Calculated properties

We ran r2SCAN on PtNiGe2 [Pm] (-2.4% biaxial strain in the (100) plane) and found that its longest distance from Ge to its first shell of neighbours is 2.913 Å and its strain normal to the (100) plane is 2.831 %. We ran PBEsol on LaYLu2O6 [P4/mmm] and found that its energy of formation is -3.02 eV/atom. We ran MS2 on CdAlAsTe [R3m] (remark: doubtful: it includes the strain energy of another functional's geometry) and found that its energy of formation is -0.39 eV/atom. When IrIn4 [Im-3m] is calculated with PBEsol, the energy of formation is -0.01 eV/atom. We ran HSE06+D3 on C2As2F12N2Te4 [P21/c] (at 1 GPa) and found that its calculated band gap is 2.16 eV. We ran HSE06 on Mg2Zn5S5Se2 [Cm] and found that its calculated band gap is 3.12 eV. We ran optB88-vdW on corundum-type V2O3 and found that its net moment is 0.77 μB/atom. We ran MACE-MPA-0 (machine-learned potential) on Ag3Cd2PO6 [C2/m] and found that its energy of formation is -1.06 eV/atom. When InTeCl [C2/m] is calculated with SCAN (remark: doubtful: it includes the strain energy of another functional's geometry), the energy of formation is -0.77 eV/atom. We ran r2SCAN+rVV10 on C12H12Br2Cl2AuN2 [P-1] (+1.2% uniaxial strain along [100]) and found that its volume is 12.2 Å³/atom. We ran PBEsol on SrFeBi2O6 [R3] (spins 120° spiral) and found that its largest spin moment on one atom is 3.722 μB and its energy relative to the parallel start is 5.565 meV per Fe atom. When cubic Laves phase UAl2 (+3% uniaxial strain along [001]) is calculated with TM, the net moment is 0.89 μB/atom. When C14H20CuF12N2O2 [P2/c] (at 1.5 GPa) is calculated with LDA, the net moment is 0.02 μB/atom. We ran optPBE-vdW on GaB3P2Sb2 [Amm2] and found that its calculated band gap is 0.00 eV. When bcc Ge is calculated with GW (G₀W₀@PBE), the density of states within about 0.2 eV of the Fermi level is 0.489 states/eV per atom and the mean Fermi velocity is 15.97 10⁵ m/s. We ran PBEsol on Rb2LiI3Br6 [C2/m] and found that its energy of formation is -1.01 eV/atom.